First-principles data

According to r2SCAN on r2SCAN+rVV10 geometries, a surface W atom (bonded to 10 W, and to O of the adsorbate; level with the adsorbate-free surface's top heavy atom) beside the adsorbed product of the step MoO2Cl2 → MoO2Cl* + Cl* on clean W(110) (adsorbed at an areal density of 0.88/nm²) (remark: the product may have lower forms) has a Bader charge of W (ground state) of 0.19 e and a Bader charge of W (with the core hole, counting its charge) of -0.38 e.